First-principles data

| formula | space group | case | method | result |
|---|---|---|---|---|
| rhombohedral MgPdF6 | No. 148 | on the lattice of PdZnF6 | DFT-PBEsol | calculated minimum vertical band gap 1.924 eV |
| AgZn2InO4 | I-42m | - | DFT (r2SCAN) | mean atomic volume 13.8 Å3/atom |
| Janus SnSSe | - | - | r2SCAN+rVV10 | calculated minimum vertical band gap 1.733 eV |
| orthorhombic Co3FeCa2Si4 | No. 21 | - | PET-OMat-S (machine-learned potential) | Hill-averaged shear modulus G_H 75.11 GPa; Hill-averaged Young's modulus 183.0 GPa; ω_max(Γ) of the simulation cell 398.4 1/cm; enthalpy of mixing ΔH_mix from the I4/mmm end members CaFe2Si2 and CaCo2Si2 -7.251 meV per atom; ν_VRH 0.218; polycrystalline longitudinal sound velocity 6.688 km s⁻¹ |